First-principles data

[GGA-PBEsol] ordered MoS₀.₅Se₁.₅, free-standing 2D crystal, +3.2% uniaxial strain along a shortest lattice vector: in-plane transverse strain = -0.750 %
[GGA-PBEsol] WMoS4, sheet, +0.75% uniaxial strain in its plane, at right angles to a shortest lattice vector: in-plane transverse strain = -0.157 %
[GGA-PBEsol] BiSb₅Se₃Te₆, free-standing 2D crystal, +1.5% uniaxial strain along a shortest lattice vector: in-plane transverse strain = -0.361 %
[GGA-PBEsol] Sb₂Se₃, free-standing 2D crystal, +1% uniaxial strain along a shortest lattice vector: in-plane transverse strain = -0.496 %